Computed values

amorphous hydrogenated silicon carbide (a-SiC:H) containing 42 at.% hydrogen (Si40C44H60 model), reaction Si-Si + HF → Si-F + H-Si of one molecule with one Si-Si bond, one typical scissile bond of 2.4 Å, first coordination shell of the attacked Si: 1 H, 1 C, 2 Si, of the leaving Si: 3 C, 1 Si at 89°, 111° and 119° from the bond by r2SCAN+rVV10 (remark: this method missed its lab check on reaction energies; the glass is a bond-switching model) -> energy of the product minus that of the free molecule plus the empty glass -0.38 eV
As in place of one Al atom 4.7 Å below the Al-terminated θ-CuAl2(001) surface by RPBE on rescaled rev-vdW-DF2 geometries (remark: the same calculation in rev-vdW-DF2 missed its lab check on pure metals) -> ΔE_sub (As from AsH3(g) − 3/2 H2(g), Al to Al(s)) 0.22 eV
a-Al2O3 with a surface OH coverage of 7.2 per nm², reaction C3H9OSi* + H2O → C3H10OSi + OH* at a full inhibitor layer of (dimethylamino)trimethylsilane (bound by SiMe3(NMe2) + H* → SiC3H9* + C2H7N; 2.7 per nm²), supercell area 1.11 nm², p_gas = 10 Pa by transition-state theory on HSE06-D3(BJ)//r2SCAN+rVV10 (remark: r2SCAN+rVV10 missed its lab check on layers' densities and losses; a higher saddle may lie on the way; one patch of a glass that a learned potential made; other bonds change too; the slab has a lower form) -> activation energy of the reaction from the adsorbed state, from the local Arrhenius slope at 250 °C 1.25 eV, lg(k/s⁻¹) for the reaction starting from the adsorbed state, 250 °C 0.6, log10 of the rate constant of the reverse reaction in s⁻¹ at 250 °C 5.7, base-10 logarithm of the reactive sticking coefficient, 250 °C -9.9
Rh (single atom) / free-standing pristine 1L 1H-MoSe2, at the relaxed adatom position by r2SCAN+rVV10 -> Bader effective charge of Rh, positive for electron loss 0.09 e, Hirshfeld magnetic moment of Rh 0.67 μ_B, N↑ − N↓ 1 μ_B, minimum Rh–Se distance 2.35 angstrom, minimum Rh–Mo distance 2.79 angstrom
Ni(EtCp) adsorbed on Si-terminated NiSi2(111) by rev-vdW-DF2 -> shortest Ni–Si bond length between adsorbate and surface 2.27 angstrom, shortest adsorbate-surface Ni-Ni bond length 2.59 angstrom, shortest C–Si bond length between adsorbate and surface 2.00 angstrom, r_max(C–C), adsorbate-internal bonds 1.53 angstrom, maximum Ni–C bond distance in the adsorbate 2.25 angstrom
a-SiO2 with a surface OH coverage of 4.1 per nm², reaction [C2H3O2]* + MoO2Br2 → Br* + [C2H3O2]MoO2Br at a full inhibitor layer of acetic acid (bound by AcOH + OH* → C2H3O2* + H2O; 3.4 per nm²), less one molecule per cell,, in-plane cell area 1.45 nm² by ωB97M-V//r2SCAN+rVV10 (remark: not checked against measurements; one patch of a glass that a learned potential made; the slab has a lower form) -> saddle-point energy relative to the isolated reactants 1.02 eV, energy barrier with respect to the adsorbed state 1.91 eV, ΔE_rxn (separated reactants → adsorbed products) -0.28 eV, reaction energy between isolated reactants and isolated products 0.47 eV
InGaZnO4 (P2/m, No. 10), interstitial H atom complexed with an interstitial F atom, Ga and Zn ordered in rows, charge 0, C1 symmetry, local vibrational mode: the 2nd highest of 6, a bend or wag of H across its bond to O by DFT-r2SCAN -> KE(defect H)/KE(mode) 0.93, fractional contribution to the kinetic energy of the mode from one oxygen atom located 0.97 Å from the defect hydrogen 0.06
amorphous GaZnO_x (Ga/Zn = 1/5), Zn atom (neighbours O at 1.96, 2.01 and 2.06 Å; nearest metal Zn at 2.77 Å; 3.25 Å from the defect) with the most spin in its sphere at an O vacancy holding one H (charge 0; as H on metal; the missing O was bonded to 4 Zn; nearest metals Zn at 1.8 Å, Zn at 1.8 Å, Zn at 2.2 Å, Zn at 2.7 Å and Zn at 3.3 Å) by LAK on r2SCAN geometries (remark: not checked against measurements; a learned potential made the glass; it may ionize in a larger cell; the isotropic part lacks core polarization; this form is never the stable one in HSE06) -> ⁶⁷Zn isotropic hf coupling 388 MHz, ⁶⁷Zn HFC tensor principal value of least magnitude 375 MHz, principal value of A(⁶⁷Zn) with the second-largest magnitude 378 MHz, largest-magnitude ⁶⁷Zn A-tensor principal component 410 MHz
F-covered monoclinic HfO2(-111), 18.3 F atoms/nm², etch step *HfF5 + *O + HF(g) + H2O(g) → *HfF5-F + *O-H + H2O(g) (HF splitting its H-F bond over HfF5 and O, with H2O as the proton's relay), 1.31 nm² slab cell by rev-vdW-DF2//r2SCAN+rVV10 (remark: not checked against measurements; other bonds change too; the product isn't quite the equation's; the surface is metastable, as it has a lower form) -> ΔE (separated reactants → separated products) 0.30 eV, reaction energy from the separated reactants to the adsorbed products, before desorption -0.40 eV, energy change on desorption of the gaseous product 0.70 eV
aqueous conversion of [CdF(OH)(H2O)3] (distorted trigonal bipyramidal, singlet) to [CdF(OH)(H2O)] (T-shaped, singlet), water gained or lost referenced to the liquid by ωB97M-V/SMD//B3LYP-D4 with no outer waters (remark: not checked against measurements; a structure keeps a stray imaginary mode) -> standard Gibbs free energy change at 25 °C 12.5 kJ mol⁻¹
cleavage of the Ge–O bond in GeH3-OH by aqueous HF2⁻, with 3 extra explicit water molecules and 1 M etchant, via an associative route by ωB97M-V/C-PCM//B3LYP-D4 (remark: this method missed its lab check) -> relative Gibbs energy of the pre-reactive complex (25 °C, separated reactants as zero) 19.7 kJ mol⁻¹, free energy ΔG of the reaction intermediate referenced to infinitely separated reactants (adduct, 25 °C) 19.4 kJ mol⁻¹, relative Gibbs energy of the post-reaction complex (25 °C, separated reactants as zero) 7.5 kJ mol⁻¹
diamond cubic Si, Zn on a lattice site complexed with C on a lattice site, charge -1, Cs but nearly C3v symmetry, local vibrational mode: the highest of 3 by DFT-r2SCAN -> harmonic wavenumber 670 cm-1, harmonic frequency calculated in the 64-atom host supercell with one k-point 639 cm-1, vibrational frequency in the harmonic approximation with the defect's C labelled as ¹³C rather than ¹²C 648 cm-1, harmonic wavenumber for ²⁸Si → ³⁰Si substitution at a site 1.94 Å from the C atom of the defect 667 cm-1
tetragonal rutile SnO2, substitutional Cu impurity at the Sn site, minimum-energy configuration at every charge state by HSEsol (remark: the supercell may bias an open shell's anisotropy; not checked against measurements) -> lowest principal value of the defect elastic dipole, q = +1, Fermi energy at the valence-band maximum (expansion positive) -10.8 eV, elastic dipole P_mid (intermediate eigenvalue, positive for outward expansion of the crystal), charge +1, EF = VBM -6.5 eV, largest elastic dipole eigenvalue at charge +1, Fermi energy at the valence-band maximum (positive if the lattice expands) 4.8 eV
reaction Ti(CH3)2Cp2* → Ti(cyclo[CCHCHCHCH])(CH3)2(Cp)* + H* on Al-terminated Al3Ti(110) precovered with 2.7 CH3CH(CH2)CH3 per nm², slab cell with a surface area of 1.87 nm² by harmonic transition-state theory on r2SCAN+rVV10//rev-vdW-DF2 (remark: the same calculation in rev-vdW-DF2 missed its lab check on clean surfaces' barriers; the program warned about an electronic state; an adsorbed state may be short-lived; it may split as it lands; the barrier may be too high, as the path starts above the reactants' lowest state; may be too fast, as any rise to the separated fragments isn't counted) -> base-10 logarithm of the forward reaction rate constant in s⁻¹ at 200 °C -4.7, base-10 logarithm of the forward reaction rate constant in s⁻¹ at 300 °C -1.8, base-10 logarithm of the forward reaction rate constant in s⁻¹ at 400 °C 0.3
wurtzite GaN (P63mc), vacancy of Ga, net spin 3 μB at charge 0 and 2 μB at charge -1 by HISS + one-dimensional multiphonon theory with HSE06 coupling (remark: the spin is unsure; from an extrapolated curve; other routes probably dominate; such values missed their lab check badly, and real capture can be far faster) -> direct non-radiative multiphonon capture cross-section for electrons at 300 K, defect initially in charge state 0 1.9e-24 cm², direct NMP hole capture cross section, 300 K, charge state -1 2.2e-19 cm²
Y,F-codoped monoclinic ZrO2 (P21/c) with Y on 6.25% of cation sites and F on 3.12% of anion sites, fully relaxed Zr30Y2O62F2 supercell, one special quasi-random structure by r2SCAN+rVV10 (remark: not checked against measurements) -> tr(ε∞)/3 4.76
gas-phase reaction AlClF2 → AlClF + F by r2SCAN-D4//PBE0-D3(BJ) (remark: not checked against measurements) -> enthalpy of reaction at 298 K 628.2 kJ mol⁻¹
substitutional Ti on the S site in freestanding 2H-MoS2 monolayer by dielectric-dependent range-separated hybrid r2SCAN -> thermodynamically stable charge state with the Fermi level at mid-gap 0.00 e, maximum stable defect charge q_max 1 e, lower limit of the stable charge-state range -1 e
HiPr-amd adsorbed on Co/Si-terminated CoSi2(110), HiPr-amd: N,N'-diisopropylacetamidine by detailed balance with unit sticking on rev-vdW-DF2 (remark: this method missed its lab check on binding energies) -> common logarithm of the desorption rate coefficient k_des in s⁻¹ at 200 °C 2.6, common logarithm of the desorption rate coefficient k_des in s⁻¹ at 300 °C 5.7, common logarithm of the desorption rate coefficient k_des in s⁻¹ at 400 °C 7.8
reaction [SiF(OH)4]⁻ + HF ⇌ [SiF2(OH)3]⁻ + H2O in aqueous solution by DLPNO-CCSD(T)/CBS//B3LYP-D4 plus ωB97M-V/SMD solvation with no outer waters (remark: not checked against measurements, and ωB97M-V/SMD's mean absolute error on binding constants is 8.1 log units) -> decadic logarithm of Keq at 25 °C 11.4
a free-standing (010) film of 6 cation layers cut from polar orthorhombic (Pca21) ZrO2, polar axis c, at +3% biaxial strain, bare by r2SCAN+rVV10 (remark: not checked against measurements; it may have no barrier to the lower form; only metastable) -> layer-averaged bond length for cation layer 1 (layer 1 outermost, both faces averaged) 2.087 angstrom, layer-averaged bond length for cation layer 2 (layer 1 outermost, both faces averaged) 2.168 angstrom, layer-averaged bond length for cation layer 3 (layer 1 outermost, both faces averaged) 2.171 angstrom
inward diffusion of H at the Ni/Si-terminated NiSi(010) surface, axes b < a < c, 1.7 H atoms/nm², from its most stable site up to 2.15 Å deep to that 2.15 to 4.3 Å deep, no tunneling by r2SCAN+rVV10 + harmonic transition-state theory on rescaled rev-vdW-DF2 geometries and vibrations (remark: not checked against measurements) -> decadic logarithm of the 200 °C rate coefficient in s⁻¹ 10.2, decadic logarithm of the 300 °C rate coefficient in s⁻¹ 10.8, decadic logarithm of the 400 °C rate coefficient in s⁻¹ 11.2
bare (110) face of molybdenum, MoOCl4 adsorbed on a full inhibitor layer of pyridine (bound by pyridine → C5H4N* + ½ H2; 4.6 per nm²), in-plane cell area 1.54 nm² by rev-vdW-DF2//r2SCAN+rVV10 (remark: not checked against measurements; the adsorbed precursor is ionized, so this holds only at about one per cell) -> molecular adsorption energy, E(surface + molecule) − E(surface) − E(molecule) -2.40 eV
gas-phase ion-pair formation e⁻ + MgEt(OH) → Mg(OH)⁻ + C2H5⁺ + e⁻ by ωB97M-V//ωB97X-D3(BJ) (remark: not checked against measurements) -> thermochemical threshold at 0 K 9.31 eV